MgSnPb₂TeS₃ (P1̄, No. 2) by optPBE-vdW (remark: doubtful: it includes the strain energy of another functional's geometry) => energy of mixing from Pb2SnMgTe4 and Pb2SnMgS4 in the C2/m structure 48.02 meV/atom
Mg₂Sn₂Pb₄Te₃S₅ (P1, No. 1) by optPBE-vdW (remark: doubtful: it includes the strain energy of another functional's geometry) => energy of mixing from Pb2SnMgTe4 and Pb2SnMgS4 in the C2/m structure 51.96 meV/atom